DFT results

* α-cristobalite SiO2(101) with 4.9 single silanols per nm², band of the Si-O stretch of OH bonded to Ru and Si (one mode per cell) at the reacting site after the step O-Ru(C5H5)(CO)2* + H2O → O-Ru(OH)(CO)2* + CpH (earlier: RuCpEt(CO)2 binds at O-H and loses Et as C2H6), 1.6 nm² cell: rev-vdW-DF2 (remark: not checked against measurements; the product may have lower forms) IR intensity per cell with the field normal to the surface 35 km/mol